Computed values

Calculations on Mg2HgIn2Sn [Pm] with DFT (PBEsol) yield a volumetric mass density of 7.103 g/cm³, an average nearest-neighbour interatomic distance of 3.060 Å, a lattice parameter along the a axis of 6.502 Å, a unit-cell parameter b of 4.428 Å, a c-axis lattice parameter of 9.707 Å and a conventional unit cell angle β of 91.23 degrees.